DFT results

When K$_{2}$NaInI$_{4}$ (P2/m, no. 10) (+1.5% uniaxial strain along [010]) is calculated with PBEsol (remark: without LO-TO splitting), the highest-frequency Γ mode without LO–TO splitting is 130 cm^-1.

We ran r2SCAN on Sc$_{4}$Cu$_{3}$ (R-3m, no. 166) (on the lattice of Sc4Ir3) and found that its electronic density of states near the Fermi level (within about 0.2 eV) is 0.811 states/eV per atom.